1. amorphous In-Zn oxide (In:Zn = 2:1), In atom (bonded to 6 O at 2.06 to 2.33 Å) (the lower in coupling of 2 such), defect-free, quenched sample 6: HSE06 on r2SCAN geometries (remark: such values missed their lab check, which had only other elements; a learned potential made the glass) ¹¹⁵In quadrupolar coupling constant C_Q -252 MHz
2. amorphous InGaZnO4, In atom (neighbours O at 2.15, 2.17, 2.19, 2.40 and 2.59 Å; H at 1.71 Å; nearest metal Zn at 3.00 Å; 1.71 Å from the defect) at an O vacancy holding one H (charge -1; as H on metal; the missing O was bonded to 1 In and 2 Ga; nearest metals Ga at 1.7 Å, Ga at 1.8 Å, In at 2.4 Å, Zn at 2.8 Å and Zn at 3.2 Å): LAK on r2SCAN geometries (remark: such values missed their lab check, which had only other elements; a learned potential made the glass; metals trap two of the electrons, and in HSE06 such forms are almost never as stable as charge +1) ¹¹⁵In quadrupolar coupling constant C_Q -448 MHz, EFG asymmetry parameter η 0.65
3. amorphous In-Ga-Zn oxide (In:Ga:Zn = 2:1:1), In atom (bonded to 6 O; 3.62 Å from the defect) at interstitial H (charge -1; as H on metal; nearest metals In at 1.8 Å, In at 2.1 Å, In at 2.8 Å, Ga at 3.1 Å and In at 3.2 Å): DFT-r2SCAN (remark: such values missed their lab check, which had only other elements; a learned potential made the glass; usually not the lowest form at this charge) ¹¹⁵In quadrupolar coupling constant C_Q 161 MHz, EFG asymmetry parameter η 0.66
4. non-crystalline In-Zn oxide of metal composition In:Zn = 1:2, In atom (bonded to 5 O; to 6 O without the defect; 2.50 Å from the defect) at an O vacancy (charge 0; the missing O was bonded to 2 In and 2 Zn; nearest metals In at 1.5 Å, Zn at 1.9 Å, Zn at 2.4 Å, In at 2.5 Å and Zn at 2.9 Å): LAK on r2SCAN geometries (remark: such values missed their lab check, which had only other elements; a learned potential made the glass; includes a lasting rearrangement of the glass) ¹¹⁵In quadrupolar coupling constant C_Q 232 MHz
5. non-crystalline In-Ga oxide of metal composition In:Ga = 1:5, In atom (with a share of the trapped electrons; neighbours O at 2.09, 2.18, 2.23 and 2.42 Å; nearest metal Ga at 2.58 Å; 3.24 Å from the defect) at an O vacancy holding one H (charge -1; as H on metal; the missing O was bonded to 3 Ga; nearest metals Ga at 1.7 Å, Ga at 1.8 Å, Ga at 2.2 Å, In at 3.2 Å and Ga at 3.4 Å): DFT-r2SCAN (remark: such values missed their lab check, which had only other elements; a learned potential made the glass; metals trap two of the electrons, and in HSE06 such forms are almost never as stable as charge +1) ¹¹⁵In quadrupolar coupling constant C_Q -321 MHz, EFG asymmetry parameter η 0.71
6. non-crystalline In-Zn oxide of metal composition In:Zn = 5:1, In atom (bonded to 5 O; 3.00 Å from the defect) at an O vacancy with one H 2.3 Å away (charge -1; as H on metal; the missing O was bonded to 1 In and 2 Zn; the metals nearest to the vacant site are Zn at 1.5 Å, Zn at 1.6 Å, In at 1.8 Å, In at 3.0 Å and In at 3.7 Å): LAK on r2SCAN geometries (remark: such values missed their lab check, which had only other elements; a learned potential made the glass; it may ionize in a larger cell; metals trap two of the electrons, and in HSE06 such forms are almost never as stable as charge +1) ¹¹⁵In quadrupolar coupling constant C_Q 128 MHz
7. non-crystalline In-Ga oxide of metal composition In:Ga = 1:1, In atom (with a share of the trapped electrons; neighbours O at 2.07, 2.09, 2.18 and 2.40 Å; nearest metal In at 2.66 Å; 2.68 Å from the defect) at interstitial H (charge -1; as a hydroxyl; nearest metals Ga at 2.3 Å, Ga at 2.6 Å, In at 2.6 Å, Ga at 2.6 Å and In at 2.7 Å): LAK on r2SCAN geometries (remark: such values missed their lab check, which had only other elements; a learned potential made the glass; metals trap two of the electrons, and in HSE06 such forms are almost never as stable as charge +1; includes a lasting rearrangement of the glass) ¹¹⁵In quadrupolar coupling constant C_Q -331 MHz, EFG asymmetry parameter η 0.58
8. amorphous indium gallium zinc oxide with an atomic ratio of In:Ga:Zn = 3:1:1, In atom (bonded to 5 O at 2.05 to 2.41 Å), non-defective cell, melt-quench realization 8: DFT-r2SCAN (remark: such values missed their lab check, which had only other elements; a learned potential made the glass) ¹¹⁵In quadrupolar coupling constant C_Q 128 MHz, EFG asymmetry parameter η 0.25
9. non-crystalline In-Zn oxide of metal composition In:Zn = 1:3, In atom (bonded to 6 O; 3.38 Å from the defect) at interstitial H (charge -1; as a hydroxyl; nearest metals In at 2.4 Å, In at 2.5 Å, Zn at 2.6 Å, Zn at 2.8 Å and In at 3.0 Å): HSE06 on r2SCAN geometries (remark: such values missed their lab check, which had only other elements; a learned potential made the glass; it may ionize in a larger cell; metals trap two of the electrons, and in HSE06 such forms are almost never as stable as charge +1) ¹¹⁵In quadrupolar coupling constant C_Q -246 MHz
10. amorphous indium gallium zinc oxide with an atomic ratio of In:Ga:Zn = 3:2:1, In atom (bonded to 6 O; 3.29 Å from the defect) at an O vacancy (charge +2; the missing O was bonded to 1 In and 2 Ga; nearest metals Ga at 1.9 Å, Ga at 2.1 Å, In at 2.1 Å, In at 3.3 Å and Ga at 3.5 Å): HSE06 on r2SCAN geometries (remark: such values missed their lab check, which had only other elements; a learned potential made the glass; includes a lasting rearrangement of the glass) ¹¹⁵In quadrupolar coupling constant C_Q -246 MHz
11. amorphous indium gallium zinc oxide with an atomic ratio of In:Ga:Zn = 4:1:1, In atom (bonded to 6 O; 2.48 Å from the defect) at interstitial H (charge -1; as a hydroxyl; nearest metals Zn at 2.5 Å, In at 2.5 Å, In at 2.7 Å, In at 2.8 Å and In at 3.0 Å): DFT-r2SCAN (remark: such values missed their lab check, which had only other elements; a learned potential made the glass; metals trap two of the electrons, and in HSE06 such forms are almost never as stable as charge +1; includes a lasting rearrangement of the glass) ¹¹⁵In quadrupolar coupling constant C_Q -281 MHz, EFG asymmetry parameter η 0.43
12. In2O3 with an amorphous structure, In atom (bonded to 5 O; to 6 O without the defect; 2.66 Å from the defect) at an O vacancy (charge 0; the missing O was bonded to 4 In; nearest metals In at 1.7 Å, In at 2.0 Å, In at 2.3 Å, In at 2.7 Å and In at 3.4 Å): LAK on r2SCAN geometries (remark: such values missed their lab check, which had only other elements; a learned potential made the glass) ¹¹⁵In quadrupolar coupling constant C_Q 144 MHz